HSE06 hybrid DFT run on orthorhombic Ta₃N₅, Gd atom occupying a Ta lattice site (Gd_Ta), 4c site, 6-fold coordinated by nitrogen, average site–N distance 2.08 Å (remark: this charge state isn't settled) finished: r_min(Gd–N), charge state q = +2 = 2.30 Å, displacement of Gd from the lattice site in charge state +2 = 0.29 Å, r_min(Gd–N), charge state q = +1 = 2.30 Å, displacement of Gd from the lattice site in charge state +1 = 0.27 Å, r_min(Gd–N), charge state q = -2 = 2.21 Å, displacement of Gd from the lattice site in charge state -2 = 0.02 Å